Formula  Space group  Functional  Volume-normalized absorption cross section of a small nanosphere in water (400–700 nm) [μm²/μm³]  Volume-normalized absorption cross section of a small nanosphere in water (700–1350 nm) [μm²/μm³]
Ca2CoAuN  P4/mmm  DFT (r2SCAN)  23  10
BaLa5S8  I-4  DFT (r2SCAN)  1.6  3.6
Ga2Cu2YLa2  R-3m  DFT (r2SCAN)  19  3.8
AuRhV2  P4/mmm  DFT (r2SCAN)  10  4.1
AlBiSe2  R-3m  r2SCAN+rVV10  19  15
AlInSr3Si2  Imm2  DFT (r2SCAN)  12  4.7
GaCu5  P-62m  DFT (r2SCAN)  24  2.1
SnInSrBa  Amm2  DFT (r2SCAN)  15  5.2
Zr4AgIn  Cmmm  DFT (r2SCAN)  16  5.4
Zn6RuSr2  P-3m1  DFT (r2SCAN)  17  4.9
Mo4Ta5Hf  P4/mmm  DFT (r2SCAN)  13  4.8
Sr5Ga9  R-3m  DFT (r2SCAN)  15  4.7